Computed values

formula, symmetry, system, theory, remark, result
CsRb2MgBr5, Immm, -, LDA, -, electron effective mass 0.34 m_e
SrCuAs, P-6m2, -, MS2, -, density of electronic states g(E) within roughly 0.4 eV on either side of the Fermi level 0.234 states/eV per atom
trigonal Ba3Hf2InO9, P-3m1, "Ca substitutional on Ba (site 1 of 2), 1/6 substitution", r²SCAN, doubtful: the result may have an error that comes from the set-up or the analysis, average distance from the dopant site to its 12 nearest neighbors 2.925 Å
orthorhombic tin(II) telluride (SnTe), Pnma, "Pb substitutional on Sn, 1/16 substitution", r²SCAN, doubtful: it includes the strain energy of another functional's geometry, substitutional energy -0.4 eV
ZrNi4In, F-43m, "Cd substituting for In, 1 in 4", r²SCAN, -, a-axis length 6.855 Å; average distance from the dopant site to its 16 nearest neighbors 2.869 Å; change in cell volume per atom -0.293 %
gamma-gallium selenide, R3m, "Si substitutional on Se (site 2 of 2), 1/14 substitution", HSE06+D3(BJ), -, calculated HOMO-LUMO energy gap ΔEHL 0.625 eV
Mn13Fe3, Amm2, -, BEEF-vdW, doubtful, density of electronic states g(E) within roughly 0.4 eV on either side of the Fermi level 1.268 states/eV per atom; spin polarization near the Fermi level 0.04 %; largest local spin magnetic moment μ_spin 3.107 Bohr magnetons
tetragonal thallium gallium diselenide (TlGaSe2), I4/mcm, -, PBEsol+D3, -, formation energy from the elements -0.6 eV/atom
trigonal Y2Pt4InAl, P-3m1, -, GGA-PBEsol, -, compression modulus 142 GPa
monoclinic Ga5Al2Sb7, Cm, "In substitutional on Ga (site 5 of 5), 1/15 substitution", GGA-PBEsol, -, a-axis length 7.522 Å; unit cell dimension b 4.341 Å; cell parameter along the c axis 24.95 Å; average distance from the dopant site to its 4 nearest neighbors 2.785 Å; change in cell volume per atom 0.926 %
rhombohedral MgCd5Se6, R3, "As substitutional on Se (site 2 of 4), 1/12 substitution", PBEsol+D3(BJ), doubtful: it includes the strain energy of another functional's geometry, substitutional energy 2.1 eV
Rh2Ni3, Immm, -, PET-OMat-S (machine-learned potential), -, average volume per atom 12 Å^3/atom
NbV2Ga2, P4/mbm, -, r²SCAN, -, density of electronic states g(E) within roughly 0.4 eV on either side of the Fermi level 0.552 states/eV per atom
monoclinic Fe2Ir, C2/m, -, r²SCAN, -, closest atom–atom distance 2.500 Å
tetragonal Ba8Sb3AsH4, I4mm, -, HSE, -, calculated band gap 1.2 eV
tetragonal CsLiCl2, P4/nmm, "Se substitutional on Cl (6-fold site), 1/16 substitution", optB88-vdW, -, calculated widest gap in the density of states around EF 3.866 eV; calculated HOMO-LUMO energy gap ΔEHL 0.000 eV